LDA run on TiGeO4 (C2/m) finished: computed smallest direct gap = 3.113 eV
HSEsol run on CsVO3 (Pbcm), (010) face, d_slab = 12.1 Å finished: computed band gap = 4.51 eV [observed: bulk CsVO3 (Pbcm): optical gap 3.37 eV (powder, indirect transition, Tauc plot)]
TPSS run on damiaoite (PtIn2), W_Pt, 1 out of 8 (remark: doubtful: it includes the strain energy of another functional's geometry) finished: substitution energy = 4.37 eV
HSE06 run on In2BPAs2 (Imm2) finished: density of states within about 0.4 eV of the Fermi level = 0.018 states/eV per atom
LDA run on TiTaC (P3m1) finished: density of states within about 0.4 eV of the Fermi level = 0.771 states/eV per atom
HSE06 run on Rb5NaO2Te (P4/mmm) finished: computed widest gap near the Fermi level = 1.639 eV, computed gap between filled and empty levels = 1.639 eV
HSEsol run on Hf3ZrNi4Ga2BiSb (C2) (remark: doubtful: it includes the strain energy of another functional's geometry) finished: energy of mixing from Hf3ZrNi4Ga2Sb2 and Hf3ZrNi4Ga2Bi2 in the C2 structure = 1.859 meV/atom
r2SCAN run on V2WTa2C5 (R3m), neutral W_Ta (site 1 of 2), supercell size: 40 atoms, reference: pure elements (remark: doubtful: the cells may differ in a second way, such as a distortion that only some of them made, so their differences needn't come from the stated change) finished: formation energy = 1.64 eV